{"compound": "(1 0 0) tetragonal MnCoNi2 surface", "space_group": "I4/mmm", "system": "slab thickness = 3.5 Å", "method": "DFT (LDA)", "magnetic moment per atom [Bohr magnetons per atom]": 1.74}